First-principles data

We ran r2SCAN, harmonic on SrZn5 [Pnma] and found that its min ω<sub>opt</sub>(Γ) (r2SCAN, < 0 if imaginary) is 43 1/cm, its r2SCAN frequency of the highest-lying Γ phonon before the LO-TO correction is 252 1/cm, its r2SCAN minimum phonon frequency ω<sub>min</sub> over cell-doubling modes (< 0 if imaginary) is 28 1/cm, its max. imag. phonon freq. (r2SCAN, listed as negative, 0 if none) is 0 1/cm, its phonon cutoff frequency from r2SCAN is 252 1/cm and its first moment of the normalized r2SCAN phonon density of states is 129 1/cm.

When Mg<sub>2</sub>C<sub>3</sub> [C2/m] is calculated with r2SCAN, harmonic, the min ω<sub>opt</sub>(Γ) (r2SCAN, < 0 if imaginary) is 232 1/cm, the r2SCAN frequency of the highest-lying Γ phonon before the LO-TO correction is 1731 1/cm, the r2SCAN minimum phonon frequency ω<sub>min</sub> over cell-doubling modes (< 0 if imaginary) is 128 1/cm, the max. imag. phonon freq. (r2SCAN, listed as negative, 0 if none) is 0 1/cm, the phonon cutoff frequency from r2SCAN is 1879 1/cm and the first moment of the normalized r2SCAN phonon density of states is 502 1/cm.